{"formula": "amorphous SiO2 with 4.1 OH per nm²", "case": "reaction O-[C4H12NSi]* + Hf(NEtMe)4 → O-Hf(NEtMe)3* + [C4H12NSi]NEtMe (Hf(NEtMe)4 = tetrakis(ethylmethylamido)hafnium) at a full inhibitor layer of bis(dimethylamino)dimethylsilane (bound by SiMe2(NMe2)2 + H* → SiC4H12N* + C2H7N; 2.1 per nm²), 1.45 nm² cell, gas at 10 Pa", "xc": "transition-state theory on HSE06-D3(BJ)//r2SCAN+rVV10", "remark": "not checked against measurements; an unconfirmed saddle; one patch of a glass that a learned potential made; the separated products may be too high; the slab has a lower form; with estimated vibrations", "log10 of the net turnover frequency in s⁻¹ at 150 °C, neglecting competing reactions": -29.2, "log10 of the net turnover frequency in s⁻¹ at 250 °C, neglecting competing reactions": -25.1, "log10 of the net turnover frequency in s⁻¹ at 350 °C, neglecting competing reactions": -22.4}
{"formula": "OH- and NH-terminated β-Si₃N₄(0001) (6.0 OH/nm², 6.0 NH/nm²)", "case": "reaction O-H* + Hf(MeCp)2Me(OMe) → O-Hf(MeCp)2Me* + MeOH (Hf(MeCp)2Me(OMe) = methoxo(methyl)bis(methylcyclopentadienyl)hafnium), lateral cell area 1.50 nm², under 10 Pa of gas", "xc": "transition-state theory on optB88-vdW//r2SCAN+rVV10", "remark": "r2SCAN+rVV10 missed its lab check on sticking probabilities; the slab has a lower form", "log10 of the net turnover frequency in s⁻¹ at 150 °C, neglecting competing reactions": 0.0, "log10 of the net turnover frequency in s⁻¹ at 250 °C, neglecting competing reactions": -0.9, "log10 of the net turnover frequency in s⁻¹ at 350 °C, neglecting competing reactions": -1.6, "log10 of the net turnover frequency in s⁻¹ at 450 °C, neglecting competing reactions": -2.0}